First-principles data

crystal; case; method; remark; bond dissociation energy at 0 K [eV]
dissociation of CHCl into CCl and H in the gas phase; -; B2GP-PLYP-D3(BJ)//ωB97X-D3(BJ); "not checked against measurements; a ground state's spin is unsure"; 3.25
gas-phase dissociation As(tBu)Cl2 → As(tBu)Cl + Cl; -; PBE0-D3(BJ)//ωB97X-D3(BJ); not checked against measurements; 3.35
gas-phase dissociation Cu(hfac)(vtms) → Cu(vtms) + hfac; hfac: hexafluoroacetylacetonato, vtms: vinyltrimethylsilane; PBE0-D3(BJ)//ωB97X-D3(BJ); not checked against measurements; 5.10
gas-phase dissociation MoCl(PMe3) → Mo(PMe3) + Cl; -; ωB97M-V//ωB97X-D3(BJ); "not checked against measurements; a ground state's spin is unsure"; 5.05
the gas-phase dissociation MoCl3(NMe2) → MoCl2(NMe2) + Cl; -; PBE0-D3(BJ)//ωB97X-D3(BJ); not checked against measurements; 3.43
vapor-phase AsCl2(NCO) splitting into neutral AsCl2 and NCO fragments; -; PBE0-D3(BJ)//ωB97X-D3(BJ); not checked against measurements; 3.22
vapor-phase HONO splitting into neutral NO and OH fragments; parent molecule: nitrous acid; CCSD(T)//ωB97X-D3(BJ); not checked against measurements; 2.01
gas-phase dissociation Hf(NH2)3(NMe2) → Hf(NH2)2(NMe2) + NH2; -; ωB97M-V//ωB97X-D3(BJ); not checked against measurements; 4.62
TaS → Ta + S (gas phase); -; r2SCAN-D4//ωB97X-D3(BJ); "not checked against measurements; includes a large, rough spin-orbit shift; a ground state's spin is unsure; an atom's spin-orbit lowering may be too small"; 5.56
vapor-phase Ir(SiH3)(CO)3 splitting into neutral Ir(SiH3)(CO)2 and CO fragments; -; ωB97M-V//ωB97X-D3(BJ); not checked against measurements; 1.73
gas-phase dissociation RuCpEt(CO) → RuEt(CO) + Cp; -; PBE0-D3(BJ)//ωB97X-D3(BJ); not checked against measurements; 4.01
gas-phase dissociation SiEtF → SiEt + F; -; PBE0-D3(BJ)//ωB97X-D3(BJ); not checked against measurements; 6.09
dissociation of AlF3(CO) into AlF2(CO) and F in the gas phase; -; PBE0-D3(BJ)//ωB97X-D3(BJ); not checked against measurements; 6.48
dissociation of WH2F3 into WH2F2 and F in the gas phase; -; CCSD(T)//ωB97X-D3(BJ); "not checked against measurements; a ground state's spin is unsure"; 4.73
gas-phase dissociation Co(acac) → Co + acac; acac: acetylacetonato; ωB97M-V//ωB97X-D3(BJ); not checked against measurements; 3.90
gas-phase dissociation InMe2(NEtMe) → InMe2 + NEtMe; -; PBE0-D3(BJ)//ωB97X-D3(BJ); not checked against measurements; 2.51